Simulation summary

crystal; symmetry; case; theory; result
MoSi2-type PdTi2; -; -; vdW-DF2; density of states within about 0.4 eV of the Fermi level 0.825 states/eV per atom
disilicon tritelluride; P-31m; -; DFT-LDA; density of states within about 0.4 eV of the Fermi level 0.285 states/eV per atom
CuSr2O2At; R-3m; neutral Cu antisite on the At site, 42-atom cell; DD-RSH-CAM; "calculated widest gap near the Fermi level 3.375 eV; calculated gap between filled and empty levels 3.375 eV"
Heusler GaMnCo2; Fm-3m; Ni-for-Ga substitution, 12.5% Ni; DFT (PBEsol); "density of states within about 0.4 eV of the Fermi level 0.801 states/eV per atom; spin polarisation near the Fermi level 36.01 %; net spin moment of the cell 34.98 μB; largest spin moment on one atom 2.633 μB"